Computed values

orthorhombic Li2CdCl4 (space group #74) | HSE06 | calculated band gap 5.1 eV